Formula, Space group, Method, Result
Y3RhAg2, P-3m1, DFT (r2SCAN), worst-axis ρ0λ 12.2 ×10⁻¹⁶ Ω m²
ordered NbW1.5Mo0.5, Cmmm, DFT (r2SCAN), worst-axis ρ0λ 9.58 ×10⁻¹⁶ Ω m²
Pu2Ni4GaSi3, P-4m2, DFT (r2SCAN), worst-axis ρ0λ 50.4 ×10⁻¹⁶ Ω m²
YMn5Al7, Cm, DFT (r2SCAN), worst-axis ρ0λ 46.5 ×10⁻¹⁶ Ω m²
MnIrPdAl, I-4m2, DFT (r2SCAN), worst-axis ρ0λ 38.2 ×10⁻¹⁶ Ω m²
Rh3Zn2Al, Cmmm, DFT (r2SCAN), worst-axis ρ0λ 10.8 ×10⁻¹⁶ Ω m²
MgCo4Zn8, I4/mmm, DFT (r2SCAN), worst-axis ρ0λ 23.1 ×10⁻¹⁶ Ω m²; charge-current spin polarization Pj 67 %
LaAu4Zn9, I4/mcm, DFT (r2SCAN), worst-axis ρ0λ 17.8 ×10⁻¹⁶ Ω m²
Th5Pb3, P63/mcm, DFT (r2SCAN), worst-axis ρ0λ 39.4 ×10⁻¹⁶ Ω m²
AgCu2AlSe4, I-42m, DFT (r2SCAN), worst-axis ρ0λ 21.6 ×10⁻¹⁶ Ω m²
Ti2V4Al3C3, C2/c, DFT (r2SCAN), worst-axis ρ0λ 39.8 ×10⁻¹⁶ Ω m²
Y5PtAg2, Pbam, DFT (r2SCAN), worst-axis ρ0λ 49.1 ×10⁻¹⁶ Ω m²
Ti2Pd3Cu, P4mm, DFT (r2SCAN), worst-axis ρ0λ 38.0 ×10⁻¹⁶ Ω m²
MnCuAu6, C2/m, DFT (r2SCAN), worst-axis ρ0λ 17.0 ×10⁻¹⁶ Ω m²
MnNi14Ge, P4/mmm, DFT (r2SCAN), worst-axis ρ0λ 10.9 ×10⁻¹⁶ Ω m²; charge-current spin polarization Pj 64 %
SrMg2In, Cmcm, DFT (r2SCAN), worst-axis ρ0λ 29.5 ×10⁻¹⁶ Ω m²
Ca4MgN, Cmcm, r2SCAN+rVV10, worst-axis ρ0λ 55.4 ×10⁻¹⁶ Ω m²; charge-current spin polarization Pj -31 %
CaNi2Sb, R-3m, DFT (r2SCAN), worst-axis ρ0λ 48.3 ×10⁻¹⁶ Ω m²
La8CoNi2Ir, P2/m, DFT (r2SCAN), worst-axis ρ0λ 39.8 ×10⁻¹⁶ Ω m²
RhPdIn2, P4/mmm, DFT (r2SCAN), worst-axis ρ0λ 13.6 ×10⁻¹⁶ Ω m²
Ba5Pd3, C2/m, DFT (r2SCAN), worst-axis ρ0λ 49.0 ×10⁻¹⁶ Ω m²
TaFe6P4, P-6m2, DFT (r2SCAN), worst-axis ρ0λ 51.6 ×10⁻¹⁶ Ω m²
LaY2ScSe4, P2/m, DFT (r2SCAN), worst-axis ρ0λ 13.1 ×10⁻¹⁶ Ω m²
TiMn2Ir3, Cmmm, DFT (r2SCAN), worst-axis ρ0λ 30.3 ×10⁻¹⁶ Ω m²; charge-current spin polarization Pj 50 %